DFT-HSE06 gives Rh on Zr's site in ZrO2 [Pca21] a highest stable charge state of 2 e and a lowest stable charge state q of -3 e.
r²SCAN on HSE06 geometries predicts that a F-for-C substitution (FC) in 4H-SiC (4H polytype, charge +2, spin 1/2, on the quasi-cubic site of C, about Cs symmetry, nucleus: Si with 4 C at 1.88 to 1.92 Å, 2.9 Å from the atom with the most spin, mean of 2 alike) (remark: this charge is never the stable one) has a Voronoi spin population of the atom of 0.009 electrons.
r²SCAN ΔSCF gives a Zr atom (bonded to 5 O at 1.94 to 2.24 Å; 3.1 Å into the monoclinic ZrO2(010) from the electrode's outer plane) in a stack of TiN(001)/ZrO2(010)/TiN(001) heterostructure with ZrO2 in the monoclinic phase (remark: atoms' shifts narrowly missed their lab check; one small model of the interface; the stack has a lower, rebuilt form; the stack's own moments are left out; a final state screened by an electron from the metal, up to 1 eV under the poorly screened one; the oxide's binding energies are probably too high) a Zr 3d XPS binding energy difference (solid vs. Fermi level minus gas-phase ZrF4 vs. vacuum level) of -9.08 eV.
harmonic transition-state theory on r²SCAN+rVV10//rev-vdW-DF2 gives the reaction Ta(NH)I* → TaI* + NH* on N-terminated ε-TaN(10-11) (remark: the same calculation in rev-vdW-DF2 missed its lab check on barriers; the saddle has no imaginary mode on a rigid slab) a log10 of the forward rate constant in s⁻¹ at 200 °C of 3.0, a log10 of the forward rate constant in s⁻¹ at 300 °C of 4.6, a log10 of the forward rate constant in s⁻¹ at 400 °C of 5.8 and a base-10 logarithm of the per-site reverse rate constant in s⁻¹ at 300 °C and unit coverages of 7.7.
DFT-r2SCAN predicts that Al_Ga with added H near the a-Al2O3/a-InGaZnO4 interface (0.4 Å into the amorphous InGaZnO4 from interface 1) (remark: one site in one model; includes a wider rearrangement of the stack; not checked against measurements) has a binding energy versus interstitial H 4.7 Å into amorphous InGaZnO4, positive if bound, p-type limit with EF at the a-InGaZnO4 VBM of 0.21 eV, an Eb (positive if bound) vs. interstitial H 4.7 Å into amorphous InGaZnO4, EF at mid-gap of amorphous InGaZnO4 of 0.21 eV and an EB, positive when bound, relative to interstitial H 4.7 Å deep in amorphous InGaZnO4, EF = E_CBM of amorphous InGaZnO4 of 0.21 eV.
r²SCAN+rVV10 on rev-vdW-DF2 geometries predicts that an ordered monolayer of the amine C12H27N (R-NH2 → RNH2*, R = dodecyl) on unmodified Cu2O (111) surface (remark: this kind of calculation missed its lab check; a non-stoichiometric surface may be more stable; at one density or more, not every molecule is bonded to the surface; at one density or more, includes a rearrangement of the surface) has a surface density that minimises the energy per molecule, of the two values 3.23 and 4.84 of 3.23 molecules/nm².
LAK on r²SCAN geometries predicts that an O atom (bonded to 1 In and 2 Ga; 2.55 Å from the defect) at interstitial H (charge +1; as a hydroxyl; nearest metals Ga at 2.6 Å, Zn at 2.6 Å, Ga at 2.6 Å, Ga at 2.9 Å and Ga at 3.3 Å) in amorphous In-Ga-Zn oxide (In:Ga:Zn = 2:3:1) (remark: such values missed their lab check; a learned potential made the glass) has a ¹⁷O quadrupolar coupling constant C_Q of 5.71 MHz.
PBE0-D3(BJ)//ωB97X-D3(BJ) predicts that the gas-phase dissociative ionization e⁻ + CF3CHF → CF3⁺ + CHF + 2 e⁻ (parent molecule: 1,2,2,2-tetrafluoroethyl radical) (remark: not checked against measurements) has a thermochemical threshold at 0 K of 13.15 eV.
r²SCAN with semicore states gives a Ga atom (bonded to 5 O at 1.83 to 2.16 Å) in amorphous oxide with a metal composition of In:Ga:Zn = 3:2:1 (defect-free, quenched sample 1) (remark: such values missed their lab check; a learned potential made the glass; the sign means little, as η is near 1) a ⁷¹Ga NMR quadrupolar coupling parameter C_Q of -18.5 MHz.
r²SCAN+rVV10 predicts that a shorted capacitor of polar (Pca21) Hf0.5Zr0.5O2 (001) between RuAl(110) electrodes (8 cation planes thick, ordered alloy, CsCl-type RuAl strained to fit the film, abrupt single-domain model, polarization counted from cubic fluorite, polarized from bottom to top, with one O moved from the film's outermost layer into the electrode at the top interface, one per 79 Å², neutral cell, planes counted from the interface that the polarization points away from) (remark: not checked against measurements) has a polar cation–anion off-centring along the film normal in cation layer 2 of 0.28 Å, a polar cation–anion off-centring along the film normal in cation layer 3 of 0.29 Å, a polar cation–anion off-centring along the film normal in cation layer 4 of 0.29 Å, a polar cation–anion off-centring along the film normal in cation layer 5 of 0.29 Å, a polar cation–anion off-centring along the film normal in cation layer 6 of 0.30 Å and a polar cation–anion off-centring along the film normal in cation layer 7 of 0.30 Å.
DFT-r2SCAN predicts that an O atom (bonded to 3 In and 1 Zn; 3.58 Å from the defect) at an O vacancy holding two H (charge 0; as two H on metals; the missing O was bonded to 1 In and 3 Zn; nearest metals Zn at 2.1 Å, Zn at 2.1 Å, Zn at 2.3 Å, In at 2.3 Å and Zn at 3.2 Å) in amorphous In-Zn-O with In:Zn = 1:3 (remark: not checked against measurements; a learned potential made the glass; with the core hole its sign may differ) has an initial-state contribution to the O 1s binding energy shift from the average over O atoms in the defect-free film of 0.23 eV and an initial-state O 1s core-level binding energy shift relative to the same atom in the defect-free structure of -0.07 eV.
r²SCAN-D4//PBE0-D3(BJ) predicts that the gas-phase reaction InMe2(OAc) → InMe2 + OAc (remark: not checked against measurements) has a bond dissociation enthalpy, ΔH_298 of 411.3 kJ mol⁻¹.
RPBE//rev-vdW-DF2 predicts that the reaction NH3* → NH2* + H* on Ir(111) precovered with 1.9 acac per nm² (1.61 nm² cell, acac: acetylacetonate) (remark: any barrier to entering the layer is left out) has an Ea,app (from the gas-phase reactant) of 0.76 eV.
ωB97X-D3(BJ) gives gaseous BF3(py)⁻ (doublet, anion of: trifluoro(pyridine)boron) a zero point energy (ZPE) of 2.737 eV.
r²SCAN-D4//ωB97X-D3(BJ) gives the gas-phase dissociative ionization e⁻ + ZnMe(SH) → ZnMe + SH⁺ + 2 e⁻ (remark: not checked against measurements) a thermochemical threshold at 0 K of 14.01 eV.
ωB97M-V//ωB97X-D3(BJ) gives the gas-phase dissociation Ir(EtCp)(cod)⁺ → Ir(cod) + EtCp⁺ (cod: 1,5-cyclooctadiene) (remark: not checked against measurements; a ground state's spin is unsure) a fragmentation energy at 0 K of 6.48 eV.